First-principles data

| Crystal | Space group | Case | Functional | Remark | Result | expt. |
|---|---|---|---|---|---|---|
| Li2O | Pnma | (102) surface | DFT (r2SCAN) | - | surface energy σ 0.92 J/m² | - |
| Ge5Te3 | P-3m1 | - | r²SCAN+rVV10 | - | density 5.75 g/cm^3; formation energy ΔEcp relative to the most competing phases 14 meV atom⁻¹; energy of cohesion 3.51 eV/atom; density of states at the Fermi energy 0.09 per eV per atom | - |
| Au2RuO3 | No. 162 | - | DFT (r2SCAN) | - | maximum local moment m_max 0.93 μB; μ_0M_s 0.00 T; Fermi-level spin polarization magnitude 0.00 %; ferromagnetic stabilization energy relative to the lowest competing magnetic order -128.4 meV per magnetic atom | - |
| Ba2V2Se5 | No. 63 | - | DFT (r2SCAN) | - | volume 28.9 A^3/atom | - |
| Nb6WBi | No. 200 | (201) surface plane | DFT (r2SCAN) | - | E_vac − EF 3.99 eV | - |
| Ni3GeS5 | No. 166 | - | r²SCAN+rVV10 | - | volume 16.0 A^3/atom | - |
| Cr(BF4)F2 | No. 2 | - | r²SCAN+U | - | magnetic moment per atom 0.00 Bohr magnetons per atom | - |
| AgGaNb2S5 | No. 6 | - | r²SCAN+rVV10 | - | magnetic moment per atom 0.00 Bohr magnetons per atom | - |
| NaScGaZr2N5 | No. 156 | - | hybrid DFT (HSE06) | - | calculated energy band gap 1.86 eV | - |
| ordered ZnTe0.5S0.5 | No. 115 | - | r²SCAN+rVV10 | - | volume 23.4 A^3/atom | - |
| MnVO4 | I41md | - | r²SCAN+U | - | density 4.91 g/cm^3 | - |
| Ag4Se | No. 2 | - | r²SCAN+rVV10 | - | density 8.47 g/cm^3; formation energy ΔEcp relative to the most competing phases 85 meV atom⁻¹; energy of cohesion 3.07 eV/atom; density of states at the Fermi energy 0.26 per eV per atom | - |
| Ca2ScOsO6 | P21/c | (001) surface | DFT (r2SCAN) | may be polar | surface energy σ 1.45 J/m² | - |
| wurtzite MnSe | - | - | r²SCAN+rVV10 | - | density 4.51 g/cm^3; energy of cohesion 3.98 eV/atom | MnSe (Fm-3m): density = 5.55 g/cm³ (288 K), cohesive energy = 680 kJ/mol (heats of formation) |
| Ti5Co6Ni2Cu2In5 | No. 119 | - | DFT (PBEsol) | - | heat of formation -0.28 eV/atom | - |
| ThC | No. 12 | - | DFT (r2SCAN) | - | G 57 GPa; Young's modulus 141 GPa | - |
| Mg2NbN3 | No. 9 | - | r²SCAN, quasi-harmonic to first order | - | direction-averaged linear expansion coefficient αL(300 K) computed with the r2SCAN functional 8.6 10⁻⁶/K; average linear thermal expansion coefficient from 300 to 1000 K calculated with r2SCAN 10.2 10⁻⁶/K; r2SCAN Grüneisen parameter γ at 300 K 1.39; thermal pressure coefficient αK_T at 300 K calculated with r²SCAN 3.99 MPa/K | - |
| Ti3MoFe8 | No. 160 | (01-15) surface plane | DFT (r2SCAN) | - | surface energy σ 2.70 J/m² | - |
| ZrSnW2N6 | P3 | - | r²SCAN+rVV10 | - | density 6.83 g/cm^3; formation energy ΔEcp relative to the most competing phases 63 meV atom⁻¹; energy of cohesion 6.20 eV/atom; density of states at the Fermi energy 0.07 per eV per atom | - |
| CaZnMnN2 | No. 156 | (0001) surface plane | DFT (r2SCAN) | may be polar | surface energy σ 0.91 J/m² | - |
| Ra3BaBi2O9 | No. 2 | NM calculation | DFT (r2SCAN) | - | calculated energy band gap 1.23 eV | - |
| Zn2SiO4 | No. 31 | NM calculation | r²SCAN+rVV10 | - | heat of formation -2.27 eV/atom | Zn2SiO4 (willemite, R-3): formation enthalpy = -379.8 kcal/mol, or -2.353 eV/atom (298 K) |
| InTiIrO5 | No. 33 | - | r²SCAN+U | - | density 8.35 g/cm^3; formation energy ΔEcp relative to the most competing phases 108 meV atom⁻¹ | - |
| BiCu3O4 | No. 11 | - | r²SCAN+rVV10 | - | density 7.85 g/cm^3; formation energy ΔEcp relative to the most competing phases 63 meV atom⁻¹; energy of cohesion 4.16 eV/atom | - |
| CoC4 | No. 69 | - | r²SCAN+rVV10 | - | volume 7.7 A^3/atom | - |
| Ni9Ge | No. 123 | double counting: fixed, bands: pbesol, kelvin: 600 | PBEsol+DMFT at 600 K with a fixed double counting, paramagnetic | - | energy gap from paramagnetic DMFT 0.0 eV; DMFT mass enhancement 1/Z 2.04; Sommerfeld coefficient γ per formula unit from DMFT 144.4 mJ/(mol K²); largest long-time local moment (z component, paramagnetic DMFT) 0.32 μB; largest instantaneous local magnetic moment along one axis from DMFT 1.05 μB | - |
| FePtGa | No. 194 | - | DFT (r2SCAN) | - | magnetic moment per atom 1.04 Bohr magnetons per atom | - |
| Na2Ba2GaGe2 | No. 12 | - | DFT (r2SCAN) | - | density 4.13 g/cm^3; energy of cohesion 2.85 eV/atom; density of states at the Fermi energy 0.642 per eV per atom | - |
| MgTeO3 | R-3 | - | DFT (r2SCAN) | - | bulk elastic modulus 28 GPa | - |
| Mo4Ir5Ge | P2/m | no spin | DFT (r2SCAN) | - | calculated energy band gap 0.00 eV | - |
| Sc3VFe5 | C2/c | double counting: fixed, bands: pbesol, kelvin: 600 | PBEsol+DMFT at 600 K with a fixed double counting, paramagnetic | - | energy gap from paramagnetic DMFT 0.0 eV; DMFT mass enhancement 1/Z 2.10; Sommerfeld coefficient γ per formula unit from DMFT 91.6 mJ/(mol K²); largest long-time local moment (z component, paramagnetic DMFT) 1.02 μB; largest instantaneous local magnetic moment along one axis from DMFT 2.06 μB | - |
| PdGeAs2 | No. 14 | - | r²SCAN+rVV10 | - | density 6.92 g/cm^3; formation energy ΔEcp relative to the most competing phases 35 meV atom⁻¹; energy of cohesion 3.89 eV/atom; density of states at the Fermi energy 0.17 per eV per atom | - |